{"formula": "thallium magnesium telluride (Tl₂Mg₃Te₄)", "sg": "P3̄m1", "xc": "r2SCAN+rVV10", "net spin moment [μB per atom]": 0.0}
{"formula": "nickel tellurite", "sg": "R3̄", "xc": "r2SCAN+U", "net spin moment [μB per atom]": 0.0}
{"formula": "ZnAl2P2S", "sg": "Imm2", "xc": "r2SCAN", "net spin moment [μB per atom]": 0.0}
{"formula": "WS2", "sg": "P-62c", "xc": "r2SCAN+D4", "net spin moment [μB per atom]": 0.0}
{"formula": "intermetallic CsCo₃InSn₄", "sg": "P6/mmm", "xc": "r2SCAN+rVV10", "remark": "the magnetic order is undecided", "net spin moment [μB per atom]": 0.4}
{"formula": "CsCu2VS4", "sg": "Ama2", "xc": "r2SCAN+rVV10", "net spin moment [μB per atom]": 0.0}
{"formula": "Cs3Mg2ZnAs3", "sg": "C2/m", "xc": "r2SCAN+rVV10", "net spin moment [μB per atom]": 0.0}
{"formula": "Sb4TeSe5", "sg": "R-3m", "xc": "r2SCAN+rVV10", "net spin moment [μB per atom]": 0.0}
{"formula": "VSbO4", "sg": "P-1", "xc": "r2SCAN+D4", "net spin moment [μB per atom]": 0.0}
{"formula": "Zr3NbAs4", "sg": "Pm-3m", "xc": "r2SCAN", "net spin moment [μB per atom]": 0.0}
{"formula": "intermetallic Ti₁₆NbRu₁₅", "sg": "Fm3̄m", "xc": "r2SCAN", "net spin moment [μB per atom]": 0.0}
{"formula": "LiCuO2", "sg": "P-4m2", "xc": "r2SCAN+U+rVV10", "net spin moment [μB per atom]": 0.0}
{"formula": "intermetallic TaPt", "sg": "Pmma", "xc": "PBEsol", "net spin moment [μB per atom]": 0.0}
{"formula": "Ba₅Ru₂O₉I₂", "sg": "P6₃mc", "xc": "r2SCAN+rVV10", "net spin moment [μB per atom]": 0.0}
{"formula": "Ba3NiO4", "sg": "R-3", "xc": "r2SCAN+U+rVV10", "net spin moment [μB per atom]": 0.0}
{"formula": "Mg2InSbO6", "sg": "R3", "xc": "r2SCAN+rVV10", "net spin moment [μB per atom]": 0.0}